Q: What does r2SCAN give for YNbC$_2$ in Pnma, #62?
A: The field gradient Vzz (Y) is 2.27 ×10²¹ V/m², the field gradient's asymmetry (Y) is 0.76, the field gradient Vzz (Nb) is 7.27 ×10²¹ V/m², the field gradient's asymmetry (Nb) is 0.64, the quadrupole coupling size (Nb) is 56.3 MHz and the highest NQR line (Nb) is 9.06 MHz.

Q: What does r2SCAN give for Sc2Cu3Zn in P63/mmc?
A: The field gradient Vzz (Sc) is 0.16 ×10²¹ V/m², the field gradient's asymmetry (Sc) is 0.00, the quadrupole coupling size (Sc) is 0.855 MHz, the highest NQR line (Sc) is 0.183 MHz, the field gradient Vzz (Cu) is -1.95 ×10²¹ V/m² and the field gradient's asymmetry (Cu) is 0.15.

Q: What does r2SCAN give for strontium pyroniobate (Sr$_2$Nb$_2$O$_7$) in C2/m, #12?
A: The field gradient Vzz (Sr) is 3.40 ×10²¹ V/m², the field gradient's asymmetry (Sr) is 0.28, the quadrupole coupling size (Sr) is 25.1 MHz, the highest NQR line (Sr) is 4.15 MHz, the field gradient Vzz (Nb) is 9.37 ×10²¹ V/m² and the field gradient's asymmetry (Nb) is 0.20.

Q: What does r2SCAN give for Ti$_2$Cu$_2$Au in P4/mbm, #127?
A: The field gradient Vzz (Ti) is -2.91 ×10²¹ V/m², the field gradient's asymmetry (Ti) is 0.88, the quadrupole coupling size (Ti) is 17.4 MHz, the highest NQR line (Ti) is 3.41 MHz, the field gradient Vzz (Cu) is 2.21 ×10²¹ V/m² and the field gradient's asymmetry (Cu) is 0.48.

Q: What does r2SCAN give for ZrNbMn2 in P4/mmm?
A: The field gradient Vzz (Zr) is -6.95 ×10²¹ V/m², the field gradient's asymmetry (Zr) is 0.00, the quadrupole coupling size (Zr) is 29.6 MHz, the highest NQR line (Zr) is 8.88 MHz, the field gradient Vzz (Nb) is 5.01 ×10²¹ V/m² and the field gradient's asymmetry (Nb) is 0.00.

Task: estimate the r2SCAN result for MgAg$_2$Ga in P6$_3$/mmc, #194.
Answer: field gradient Vzz (Ga) 11.4 ×10²¹ V/m², field gradient's asymmetry (Ga) 0.00, quadrupole coupling size (Ga) 47.0 MHz and highest NQR line (Ga) 23.5 MHz

Task: estimate the r2SCAN result for Sc$_2$AuAl in P4/mmm, #123.
Answer: field gradient Vzz (Sc) 0.31 ×10²¹ V/m², field gradient's asymmetry (Sc) 0.00, quadrupole coupling size (Sc) 1.63 MHz, highest NQR line (Sc) 0.350 MHz, field gradient Vzz (Al) -1.30 ×10²¹ V/m² and field gradient's asymmetry (Al) 0.00

Task: estimate the r²SCAN+rVV10 result for C$_8$H$_3$BrO$_4$Zn in P2$_1$/c, #14.
Answer: field gradient Vzz (Zn) 3.59 ×10²¹ V/m², field gradient's asymmetry (Zn) 0.61, quadrupole coupling size (Zn) 10.6 MHz, highest NQR line (Zn) 2.99 MHz, field gradient Vzz (Br) 76.3 ×10²¹ V/m² and field gradient's asymmetry (Br) 0.17